First-principles data

Compound, Space group, Case, Method, Remark, Result
"amorphous Si3N4, surface groups: 4.3 NH2/nm² + 4.3 NH/nm²", -, "reaction N-H* + Ru(EtCp)2 → N-Ru(EtCp)* + EtCpH (Ru(EtCp)2 = bis(ethylcyclopentadienyl)ruthenium) at a full inhibitor layer of 1,2,4-triazole (bound by triazole + NH2* → C2H2N3* + NH3; 3.4 per nm²), in-plane cell area 1.16 nm², pressure of the gas 10 Pa", transition-state theory on rev-vdW-DF2//r²SCAN+rVV10, not checked against measurements; its edge-sharing tetrahedra may be unusually reactive; one patch of a glass that a learned potential made; the slab has a lower form; with estimated vibrations, "log10 of the net rate per site in s⁻¹, ignoring competing reactions (150 °C) -29.5; log10 of the net rate per site in s⁻¹, ignoring competing reactions (250 °C) -24.2; log10 of the net rate per site in s⁻¹, ignoring competing reactions (350 °C) -20.5"
monoclinic P21/c Hf0.5Zr0.5O2 co-doped with Gd (3.12%) and Ta (3.12%) on the cation sublattice, -, "0 GPa, Hf15Zr15GdTaO64 quasirandom supercell, single configuration", r²SCAN+rVV10, -, density 8.081 g/cm³; effective polar phonon frequency 344 cm-1
O-vacancy defect near the interface between Al2O3 and Si(001), -, "1.4 Å into the amorphous Al2O3 from interface 1, the upper (001) face of Si against Al2O3, total charge +1, reaction: H in the O vacancy → the vacancy + H on a nearby anion", r2SCAN meta-GGA, one path at one site in one model; only H's modes are counted; not checked against measurements, zero-point correction to the forward barrier (with hydrogen) 0.065 eV; zero-point correction to the forward barrier (with deuterium) 0.046 eV; zero-point correction to the reverse barrier (with hydrogen) -0.033 eV; zero-point correction to the reverse barrier (with deuterium) -0.023 eV; zero-point correction to the reaction energy (with hydrogen) 0.098 eV; zero-point correction to the reaction energy (with deuterium) 0.069 eV
OH-terminated a-WO3 (4.1 OH/nm²) as a model for tungsten native oxide, -, "reaction C2H5O* → C2H4 + O* + H* at a full inhibitor layer of ethanol (bound by EtOH + OH* → C2H5O* + H2O; 3.4 per nm²), cell footprint 1.46 nm²", HSE06-D3(BJ)//r²SCAN+rVV10, "r2SCAN+rVV10 missed its lab check on layers' densities and losses; a lower path may exist; may be too low, as electrons probably enter the slab's coarsely sampled conduction band; one patch of a glass that a learned potential made", activation barrier 1.92 eV
amorphous form of InGaZnO4, -, "Zn atom (bonded to 4 O; 3.57 Å from the defect) at an O vacancy (charge +2; the missing O was bonded to 1 In, 1 Ga and 1 Zn; nearest metals Ga at 2.1 Å, Zn at 2.1 Å, In at 2.5 Å, Ga at 3.0 Å and Zn at 3.4 Å)", r2SCAN meta-GGA, such values missed their lab check; a learned potential made the glass, quadrupole coupling C_Q of ⁶⁷Zn 23.6 MHz; field-gradient asymmetry η 0.32
monoclinic HfO2, P21/c, "vacancy on Hf's site, charge -4, no free-carrier scattering, 1e20 defects/cm³, axes a < b < c", HSE06 (partly with r²SCAN force constants) + T-matrix and Boltzmann transport, the same calculation in r2SCAN missed its lab check on dopants that give free carriers; the defect's scattering is probably a little low; the change in the bonds probably reaches beyond the atoms calculated; the host's anharmonic force constants fit less well than usual; a lower structure may have been missed; this charge state may not be the stable one, lattice thermal conductivity at 300 K (along a) 8.58 W/(m K); lattice thermal conductivity at 300 K (along b) 9.27 W/(m K); lattice thermal conductivity at 300 K (perpendicular to a and b) 7.58 W/(m K)
hydrogenated amorphous silicon nitride (SiN:H) with 20% H (modelled as Si44N62H26), -, one HF molecule, transition-state theory on r²SCAN on r²SCAN+rVV10 geometries, "not checked against measurements; the glass is a bond-switching model; for the intact gas, which may also react with the glass; may be too low, as a cell with no path isn't counted; uncertain by an order of magnitude or more; a real film may be far more permeable; in some cells one of the path's saddles is unconfirmed, so the barrier may be too low", "log10 of the permeability in mol/(m s Pa) (dilute gas, 200 °C, median over 3 cells) -19.4; log10 of the permeability in mol/(m s Pa) (dilute gas, 400 °C, median over 3 cells) -18.2"
bare Ru(0001), -, "reaction [C7H5O]* + HfCp(NMe2)3 → NMe2* + [C7H5O]Hf(C5H5)(NMe2)2* (HfCp(NMe2)3 = (cyclopentadienyl)tris(dimethylamido)hafnium) at a full inhibitor layer of benzaldehyde (bound by benzaldehyde → C7H5O* + ½ H2; 2.5 per nm²), 1.57 nm² cell, gas at 10 Pa", transition-state theory on optB88-vdW//r²SCAN+rVV10, "not checked against measurements; a higher saddle may lie on the way; a surface atom is drawn up, over an unknown barrier; from a constrained structure, not a true saddle; the product can fall back, so it assumes a further step that takes 1 s; with estimated vibrations", "log10 of the net rate per site in s⁻¹, ignoring competing reactions (150 °C) -25.5; log10 of the net rate per site in s⁻¹, ignoring competing reactions (250 °C) -24.5; log10 of the net rate per site in s⁻¹, ignoring competing reactions (350 °C) -23.8"
methylated amorphous SiO2 with 2.8 Si-CH3/nm² and 1.4 OH/nm² (model of SiOCH), -, "reaction AsH3 → AsH2* + H* (with the H going to the surface's O, opening one of the surface's Si-O bonds), in-plane cell area 1.45 nm², pressure of the gas 10 Pa", transition-state theory on ωB97M-V//r²SCAN+rVV10, "r2SCAN+rVV10 missed its lab check on sticking probabilities; a lower path may exist; one patch of a glass that a learned potential made; the product can fall back, so it assumes a further step that takes 1 s; the slab may have a lower form; with estimated vibrations", "log10 of the net rate per site in s⁻¹, ignoring competing reactions (150 °C) -29.4; log10 of the net rate per site in s⁻¹, ignoring competing reactions (250 °C) -26.3; log10 of the net rate per site in s⁻¹, ignoring competing reactions (350 °C) -24.2; log10 of the net rate per site in s⁻¹, ignoring competing reactions (450 °C) -22.7"
alpha-cobalt metal, -, substitutional nickel, RPBE, this method missed its lab check, relaxation volume 0.0 Å³; slope of the formation energy with tensile biaxial strain in the (001) plane -4 meV/%; slope of the formation energy with tensile strain under uniaxial stress along [100] -1 meV/%
gaseous WPhCl5⁻, -, "doublet, anion of: pentachloro(phenyl)tungsten", ωB97X-D3(BJ), -, largest Cl-W-Cl angle 179 degrees
amorphous In-Ga-Zn-O (In:Ga:Zn = 3:2:1), -, "In atom (bonded to 5 O; 3.11 Å from the defect) at interstitial H (charge -1; as a hydroxyl; nearest metals Ga at 2.4 Å, In at 2.8 Å, In at 2.9 Å, In at 3.1 Å and Ga at 3.1 Å)", LAK on r²SCAN geometries, "such values missed their lab check, which had only other elements; a learned potential made the glass; metals trap two of the electrons, and in HSE06 such forms are almost never as stable as charge +1; includes a lasting rearrangement of the glass", quadrupole coupling C_Q of ¹¹⁵In -143 MHz
Ni diffusion along the Σ5(210)[001] STGB in fcc Al, -, -, RPBE, the same calculation in r2SCAN missed its lab check, "activation energy including any defect formation (along [001]) 0.95 eV; activation energy including any defect formation (along [1-20]) 1.04 eV; activation energy in the easiest direction minus the bulk's -0.49 eV; activation energy in the easiest direction minus the bulk's, plus the segregation energy -1.33 eV"
self-trapped holes (a peroxide at charge +2) in amorphous In-Ga-Zn oxide (In:Ga:Zn = 1:4:1), -, -, r2SCAN meta-GGA, "a learned potential made the glass; not checked against measurements, and a related check on crystals missed", standard deviation over sites at the top of the valence band of the transition level (+2/0) 0.20 eV; standard deviation over sites at the top of the valence band of the transition level above valence band (+2/0) 0.21 eV
amorphous Al2O3 with 7.2 OH per nm², -, "reaction GaCl3 → GaCl2* + Cl*, 1.11 nm² cell", r²SCAN+rVV10, one patch of a glass that a learned potential made; other bonds change too; the slab has a lower form, length of the new Ga-O bond in the product 1.97 Å; length of the new Cl-Al bond in the product 2.18 Å
isolated neutral Ge–I atom pair, -, "state: lowest found, energy reference: free atoms", scalar-relativistic PBE0, not checked against measurements, interaction energy (0.3 Å apart) 10083.2 eV; interaction energy (0.35 Å apart) 6820.8 eV; interaction energy (0.4 Å apart) 4803.6 eV; interaction energy (0.45 Å apart) 3379.0 eV; interaction energy (0.5 Å apart) 2434.8 eV; interaction energy (0.6 Å apart) 1368.3 eV
"aqueous Al-O scission with H2O2 as the etching species (no O-O cleavage, AlF2(H2O)-OAl(OH)2(H2O) cluster for Al2O3)", -, "3 added explicit waters, c(etchant) = 1 mol/L, via initial addition of the new group to the metal", PBE0-D3(BJ)/SMD//B3LYP-D4, "this method missed its lab check; the change with temperature is unreliable; the metal has fewer neighbors than in many solids, so may react far more easily than its film; the metal may hold too few waters; ωB97M-V's barriers on metals are below measured ones; forms with a further bridge, which can be much lower, were left out", "log10 of the Eyring rate per bond in s⁻¹ (80 °C, 1 mol/L of etchant) 5.7"
gaseous CdMe⁻, -, "singlet, anion of: methylcadmium", ωB97X-D3(BJ), -, zero-point energy 0.876 eV; lowest harmonic wavenumber 321 cm-1; highest harmonic wavenumber 3052 cm-1
isolated neutral He–Au atom pair, -, "energies in the center-of-mass system, collision at zero impact parameter, lowest state found", scalar-relativistic Hartree-Fock, not checked against measurements, distance of closest approach (at 1 eV) 1.856 Å; distance of closest approach (at 3 eV) 1.471 Å; distance of closest approach (at 10 eV) 1.161 Å; distance of closest approach (at 30 eV) 0.919 Å; distance of closest approach (at 100 eV) 0.673 Å; distance of closest approach (at 300 eV) 0.4805 Å
reaction Pt(acac)2(g) + H2(g) → Pt(s) + 2 CH3C(O)CHCCH2(g) + 2 H2O(g), -, acac: acetylacetonate, ωB97M-V with measured sublimation enthalpies, this method missed its lab check, reaction enthalpy at 298 K 1.50 eV
adsorbate-free Mo (110) facet, -, "surface Mo atom (bonded to 10 Mo, and to O of the adsorbate; 0.1 Å above the adsorbate-free surface's top heavy atom; one of 6 alike) beside intact adsorbed RuO4, θ = 0.89 nm⁻²", PBEsol ΔSCF on r²SCAN+rVV10 geometries, "its lab check passed, but had no case like this; partly dissociated, with a bond stretched by over 18%; at best metastable, as a reacted form is lower", "core-level Mo 3d5/2 binding energy (from the Fermi level, calibrated to one measured line) 227.86 eV; core-level Mo 3d5/2 binding-energy shift (relative to the substrate's own line) -0.03 eV"
single F atom adsorbed on Pd(111), -, -, DFT (PBEsol), the same calculation in r2SCAN+rVV10 missed its lab check on barriers, hopping diffusion barrier in the easiest direction 0.186 eV
"Pca2₁ ZrO2 with 12.5% Sc on cation sites, compensated by vacancies on 3.12% of O sites", -, "fully relaxed, one Zr28Sc4O62 SQS, lowest unconstrained polarization switching pathway found for 32 f.u.", r²SCAN+rVV10, not checked against measurements; the polar phase is strongly distorted, switching barrier 8.4 meV per formula unit
"TiO2:Ga,P (rutile, 1 Ga_Ti + 1 P_Ti in 8 f.u.)", -, "lowest-energy configuration found, relaxed at zero stress, space group Cm, ideal rutile axes a ≤ b, single domain, clamped, 0 K", r²SCAN+rVV10 with PBEsol's Born charges and ε∞, "this method missed its lab check; a very soft mode makes the permittivity uncertain along one axis; functionals give different space groups; the cell is polar, so this may be a frozen ferroelectric's response; undoped rutile TiO2 comes out much too soft", mean static permittivity 103; static permittivity along a 120; static permittivity along b 120; static permittivity along c 66.8